Crystal & Space group & Case & Method & Remark & Result \\
\hline
IrRhTi2As2 & Pm, monoclinic & Te-for-As substitution (Te_As), 1a site at x = 0.37, y = 0, z = 0.12, growth conditions giving the lowest defect formation energy & r²SCAN with HSE06 band edges & further charges may be stable & formation energy with Fermi level in mid gap 0.56 eV \\
trigonal Y2O2S & - & Cl-for-O substitution (Cl_O), defect formation energy minimized over growth conditions & r²SCAN with HSE06 band edges & - & formation energy with Fermi level at valence band top (charge +1) -1.17 eV; formation energy with Fermi level at valence band top (charge -1) 6.49 eV \\
Sr6CaHf(BO3)6 & R-3 & Li on Sr's site & r²SCAN with HSE06 band edges & further charges may be stable & emission width at 300 K (electron capture at charge 0) 0.84 eV \\
C4H7N8NaO3(001) slab & P-1, triclinic & O-terminated, with NaH beneath, from the bulk band edges & r²SCAN+rVV10 & - & ionization potential 6.88 eV \\
scheelite-type CrSrO4 & - & Y-for-Sr substitution (Y_Sr) & r²SCAN with HSE06 band edges & further charges may be stable & transition level above valence band (+1/0) 2.84 eV; transition level below conduction band (+1/0) 1.01 eV \\
AlGaSb2 & P-4m2, tetragonal & native Sb interstitial (Sb_i) & r²SCAN+rVV10 with HSE06 band edges & further charges may be stable & unpaired electrons (charge 0) 1; unpaired electrons (charge -1) 0.00 \\
CsTmZnTe3 & Cmcm & Zr on Tm's site & r²SCAN+rVV10 with HSE06 band edges & - & unpaired electrons outside 4f shells (charge +1) 0.00; unpaired electrons outside 4f shells (charge 0) 1; unpaired electrons outside 4f shells (charge -1) 2 \\
In2O3 & - & Cl_i diffusion, bixbyite, charge state -1 & HSE06 & this method missed its lab check & migration barrier (in all three dimensions) 2.03 eV \\
defect chalcopyrite Ga2ZnS4 & I-4, tetragonal & Cr-for-Zn substitution (Cr_Zn) & HSE06 & - & transition level above valence band (+1/0) 0.96 eV; transition level below conduction band (+1/0) 2.59 eV; transition level above valence band (0/-1) 2.67 eV; transition level below conduction band (0/-1) 0.87 eV \\
InPt2Y(0001) slab & P6_3/mmc, hexagonal & terminated by a half layer of Pt, with Y beneath & r²SCAN & - & work function 3.62 eV \\
Co4Si(110) slab & I4/m, tetragonal & terminated by a half layer of Si, with Co beneath & r²SCAN & - & surface energy 2.26 J/m² \\
Nb14S5 & Pnma, orthorhombic & - & r²SCAN & - & energy of formation -0.65 eV per atom \\